Compound	Space group	System	Functional	Remark	m_e* [m_0]
Rb2MnHgCl6	R-3	-	HSE06	not the ground state	0.33
In2Ga6Se7S	Cm	-	rVV10	doubtful: the gap is so narrow that the bands may be inverted	0.06
Ga2AlAs3	Cc	-	HLE16	-	0.08
HfSn3S5Se3	Pm	freestanding sheet, layer number N = 1	r2SCAN+D3(BJ)	-	0.32
ordered Sc0.5In0.5N	Pmc2_1	-	GAM	-	0.37
Mg2HgSe3	Cc	-	LDA	-	0.11
InGaS3	Cmc2_1	freestanding sheet, 2L	HLE17	-	0.35
AlGaNb2O8	P-1	-	PBEsol	-	1.21
Cs2PoAt6	Fm-3m	-	optB88-vdW	-	0.22
K2SrZn2S4	C2/m	-	PBEsol	-	0.28
Ba2SeH2	P-3m1	-	BLYP	-	0.65
Al2SiSe	I-42d	-	HSE03	-	0.35